Computed values

crystal	space group	case	functional	remark	result
MgIr$_{2}$ZnGa$_{2}$	#164	-	DFT-PBEsol	-	min. optical phonon freq. at Γ (imag. as negative) 65.54 cm-1; e-ph resistivity at 300 K (I ∥ ab) 17.11 μΩ·cm; c-axis resistivity due to electron-phonon scattering at 300 K 36.77 μΩ·cm; EPC constant λ 0.572; electronic mean free path at T = 300 K 5.797 nm
Cu$_{2}$GeS$_{3}$ (copper germanium sulfide)	#44	+1.2% uniaxial strain along [001]	DFT (r2SCAN)	-	min. optical phonon freq. at Γ (imag. as negative) 68.93 cm-1
LuAu5	F-43m	-	DFT-PBEsol	-	min. optical phonon freq. at Γ (imag. as negative) -27.48 cm-1
MgAgScTe$_{3}$	#8	-	PET-OMat-S (machine-learned potential)	-	min. optical phonon freq. at Γ (imag. as negative) 23.47 cm-1
Cr5Pt	Cmmm	-	DFT-PBEsol	doubtful	min. optical phonon freq. at Γ (imag. as negative) 73.97 cm-1
Pt$_{2}$NiAl	#123	-	HSE12	-	min. optical phonon freq. at Γ (imag. as negative) 92.35 cm-1
Pd$_{3}$AgCu$_{2}$	#164	-	hybrid DFT (HSE06)	-	min. optical phonon freq. at Γ (imag. as negative) 49.04 cm-1
Ba$_{4}$PtP	#10	-0.5% biaxial strain in the (010) plane	DFT-PBEsol	-	min. optical phonon freq. at Γ (imag. as negative) 45.17 cm-1